At the PET-MAD-S 1.6 (machine-learned potential) level, GaAu2Mg2 in Fdd2, #43 shows a lowest optical phonon frequency at Γ (imaginary shown as negative) of 37.49 1/cm.
At the SevenNet-l3i5 (machine-learned potential) level, metacinnabar (HgS) (+1.2% uniaxial strain along [110]) shows an elastic strain energy of 0.471 meV/atom and a tension-positive uniaxial stress of 0.467 GPa.
At the DFT-PBEsol level, Sn2Zn2Rb3Cs in Pm, #6 shows an E_form of -0.2 eV/atom.
At the AM05 level, GaFe5 in P4/mmm, #123 (on the lattice of Fe5Si) shows a net magnetic moment μ of 1.9 Bohr magnetons per atom.
According to DFT-r2SCAN, VPbS3 in Cmc21, #36 (on the lattice of BaVS3) has a net magnetic moment μ of 0.2 Bohr magnetons per atom.
According to DFT-r2SCAN, 87R-SiC in R3m, #160 (+1.2% biaxial strain in the (11-20) plane) has an elastic strain energy of 5.258 meV/atom and a ⟨σ∥⟩ (tension positive) of 6.683 GPa.
At the SOGGA level, SnPtS4 in P2/m shows a computed lowest direct band-gap energy E_dir of 1.335 eV.
At the DFT-PBEsol level, Al2CoPd2MnTi2 in P-4m2, #115 (remark: doubtful) shows a highest spin moment of any atom of 0.354 μ_B.
According to MACE-MPA-0 (machine-learned potential), Sc4AsS4 in I4/m, #87 has a bulk modulus B of 72 GPa.
According to DFT-PBEsol, Al2CuIr2MnZr2 in Fmm2, #42 (+0.75% biaxial strain in the (100) plane) has a computed bandgap energy of 0.0 eV.
At the GAM level, AgLaCaSSe2 in Cmcm, #63 shows an E_form of -1.2 eV/atom.
At the DFT (LDA) level, BiSnInAu3 in R3, #146 (remark: doubtful: it includes the strain energy of another functional's geometry) shows an E_form of -0.1 eV/atom.